Crystal & System & Theory & Remark & Core-level C 1s binding-energy shift (relative to C bonded to 3 H and C in gaseous SiMe3(OEt)) [eV] & Initial-state part of the C 1s shift (relative to C bonded to 3 H and C in gaseous SiMe3(OEt)) [eV] & Final-state (screening) part of the C 1s shift (relative to C bonded to 3 H and C in gaseous SiMe3(OEt)) [eV] \\
\hline
amorphous SiO$_{2}$ bearing 4.1 OH groups per square nanometer & C atom (in C4H11OSi; bonded to 3 H and C) of the adsorbed product of the step O-H* + SiMe3(OEt) → O-SiMe2(OEt)* + CH4, coverage 0.69 per nm² & r2SCAN ΔSCF on r2SCAN+rVV10 geometries & not checked against measurements; one small patch, and a learned potential made the glass; the surface is metastable, as it has a lower form; the product may have lower forms & -0.08 & 0.66 & -0.74 \\